{"compound": "tetragonal La3O4Te", "space_group": "P4/mmm, no. 123", "method": "DFT-r2SCAN", "ΔEf [eV per atom]": -3.25}
{"compound": "orthorhombic Ca4In3Ge (calcium indium germanide)", "space_group": "Pmm2, no. 25", "method": "DFT-r2SCAN", "ΔEf [eV per atom]": -0.59}
{"compound": "RbAuNpS3", "space_group": "Cmcm", "method": "r²SCAN+rVV10", "ΔEf [eV per atom]": -1.39}
{"compound": "tetragonal Ca-Ga-Bi compound CaGaBi2", "space_group": "P4/mmm, no. 123", "method": "r²SCAN+rVV10", "ΔEf [eV per atom]": -0.39}
{"compound": "Zr2NiPdAg2In2", "space_group": "P-4m2", "method": "DFT-r2SCAN", "ΔEf [eV per atom]": -0.36}
{"compound": "triclinic C9H8BrNO2", "space_group": "P-1, no. 2", "method": "r²SCAN+rVV10", "ΔEf [eV per atom]": -0.05}
{"compound": "ZrAl2Si", "space_group": "Cmcm", "method": "DFT-r2SCAN", "ΔEf [eV per atom]": -0.44}
{"compound": "tetragonal DyCo2Si2 (dysprosium cobalt silicide)", "space_group": "I4/mmm, no. 139", "method": "DFT-r2SCAN", "ΔEf [eV per atom]": -0.77}
{"compound": "ZrPd6Ag", "space_group": "P4/mmm", "method": "DFT-r2SCAN", "ΔEf [eV per atom]": -0.47}
{"compound": "orthorhombic Cu3GeTe4", "space_group": "Pmn21, no. 31", "method": "r²SCAN+rVV10", "ΔEf [eV per atom]": -0.11}
{"compound": "Cs2TaSeBr5", "space_group": "I4mm", "method": "r²SCAN+rVV10", "ΔEf [eV per atom]": -1.53}
{"compound": "CrRh6Al5", "space_group": "Immm", "method": "DFT-r2SCAN", "ΔEf [eV per atom]": -1.00}
{"compound": "orthorhombic SrSn2F11 (strontium tin fluoride)", "space_group": "Cmmm, no. 65", "method": "DFT-r2SCAN", "ΔEf [eV per atom]": -2.81}
{"compound": "triclinic KCu2TiCl8 (potassium copper titanium chloride)", "space_group": "P-1, no. 2", "method": "r²SCAN+U+rVV10", "ΔEf [eV per atom]": -1.38}
{"compound": "FeTiV4O12", "space_group": "C2", "method": "r²SCAN+U", "ΔEf [eV per atom]": -2.41}
{"compound": "CsPbMn2Cl8", "space_group": "P-3", "method": "r²SCAN+U+rVV10", "ΔEf [eV per atom]": -1.49}
{"compound": "tetragonal Pd-Cu-In compound Pd15CuIn4", "space_group": "P4/mmm, no. 123", "method": "DFT-r2SCAN", "ΔEf [eV per atom]": -0.39}
{"compound": "orthorhombic BaCa2ZnO4 (barium calcium zinc oxide)", "space_group": "Cmcm, no. 63", "method": "DFT-r2SCAN", "ΔEf [eV per atom]": -2.72}
{"compound": "monoclinic BaCuInF7 (barium copper indium fluoride)", "space_group": "C2/c, no. 15", "method": "r²SCAN+U", "ΔEf [eV per atom]": -2.98}
{"compound": "monoclinic C10H13Cl3CoN4", "space_group": "Cc, no. 9", "method": "r²SCAN+rVV10", "ΔEf [eV per atom]": -0.26}
{"compound": "orthorhombic Ca-Cu-In compound CaCu5In2", "space_group": "Immm, no. 71", "method": "DFT-r2SCAN", "ΔEf [eV per atom]": -0.06}
{"compound": "orthorhombic AgBiSbS4", "space_group": "Imma, no. 74", "method": "r²SCAN+rVV10", "ΔEf [eV per atom]": -0.24}
{"compound": "orthorhombic Y4BCl6", "space_group": "Pbam, no. 55", "method": "r²SCAN+rVV10", "ΔEf [eV per atom]": -2.15}
{"compound": "monoclinic Sc6Bi5Te (scandium bismuth telluride)", "space_group": "C2/m, no. 12", "method": "r²SCAN+rVV10", "ΔEf [eV per atom]": -0.95}